crystal & space group & theory & result \\
\hline
CaB5O8(OH)·H2O & P21/c & r2SCAN + SOC & spin-orbit-induced spin splitting in the valence band 0.00 meV; linear-in-k valence-band spin-splitting parameter 0.00 eV Å; magnitude of the conduction-band spin splitting 0.00 meV; conduction band spin splitting parameter α$_{c}$ 0.00 eV Å \\
LiLa2SbO6 & P21/c & r2SCAN + SOC & spin-orbit-induced spin splitting in the valence band 0.00 meV; linear-in-k valence-band spin-splitting parameter 0.00 eV Å; magnitude of the conduction-band spin splitting 0.00 meV; conduction band spin splitting parameter α$_{c}$ 0.00 eV Å \\
sodalite-type Ca$_{4}$Al$_{6}$WO$_{16}$ & I-43m & r2SCAN + SOC & spin-orbit-induced spin splitting in the valence band 0.00 meV; magnitude of the conduction-band spin splitting 0.00 meV \\
Pb$_{3}$Bi$_{2}$O$_{8}$ & C2/m & r2SCAN + SOC & spin-orbit-induced spin splitting in the valence band 0.00 meV; linear-in-k valence-band spin-splitting parameter 0.00 eV Å; magnitude of the conduction-band spin splitting 0.00 meV; conduction band spin splitting parameter α$_{c}$ 0.00 eV Å \\
RbNa2AcBr6 & R3 & r2SCAN + SOC & spin-orbit-induced spin splitting in the valence band 1 meV; magnitude of the conduction-band spin splitting 0.00 meV; conduction band spin splitting parameter α$_{c}$ 0.10 eV Å \\
Cu$_{2}$MgSiSe$_{2}$S$_{2}$ & C2 & r2SCAN + SOC & spin-orbit-induced spin splitting in the valence band 0.00 meV; linear-in-k valence-band spin-splitting parameter 0.06 eV Å; magnitude of the conduction-band spin splitting 0.00 meV; conduction band spin splitting parameter α$_{c}$ 0.06 eV Å \\
NaInThCl$_{6}$ & P-31c & r2SCAN + SOC & spin-orbit-induced spin splitting in the valence band 0.00 meV; linear-in-k valence-band spin-splitting parameter 0.00 eV Å; magnitude of the conduction-band spin splitting 0.00 meV; conduction band spin splitting parameter α$_{c}$ 0.00 eV Å \\
CuSbS2 & P-1 & r2SCAN + SOC & spin-orbit-induced spin splitting in the valence band 0.00 meV; linear-in-k valence-band spin-splitting parameter 0.00 eV Å; magnitude of the conduction-band spin splitting 0.00 meV; conduction band spin splitting parameter α$_{c}$ 0.00 eV Å \\
Ra$_{2}$H$_{3}$Cl & P-3m1 & r2SCAN + SOC & spin-orbit-induced spin splitting in the valence band 0.00 meV; linear-in-k valence-band spin-splitting parameter 0.00 eV Å; magnitude of the conduction-band spin splitting 0.00 meV; conduction band spin splitting parameter α$_{c}$ 0.00 eV Å \\
CuC$_{4}$NH$_{3}$I & P-1 & r2SCAN + SOC & spin-orbit-induced spin splitting in the valence band 0.00 meV; linear-in-k valence-band spin-splitting parameter 0.00 eV Å; magnitude of the conduction-band spin splitting 0.00 meV; conduction band spin splitting parameter α$_{c}$ 0.00 eV Å \\
Mg2AuAlSe4 & I-42m & r2SCAN + SOC & spin-orbit-induced spin splitting in the valence band 34 meV; magnitude of the conduction-band spin splitting 0.00 meV; conduction band spin splitting parameter α$_{c}$ 0.09 eV Å \\
ordered K$_{1.5}$Na$_{0.5}$PO$_{3}$F & P-3m1 & r2SCAN + SOC & spin-orbit-induced spin splitting in the valence band 0.00 meV; linear-in-k valence-band spin-splitting parameter 0.00 eV Å; magnitude of the conduction-band spin splitting 0.00 meV; conduction band spin splitting parameter α$_{c}$ 0.00 eV Å \\